Simulation summary

PBE0-D3(BJ) predicts that gaseous WCl5(NEtMe) has a shortest W-Cl distance, centre to ligand of 2.300 Å, a longest W–Cl coordination distance at the W center of 2.323 Å, a coordination bond length W-N, central atom to ligand of 1.932 Å, an intrinsic atomic orbital charge on the central W of 1.40 e and a Q_Bader of the central W of 2.61 e.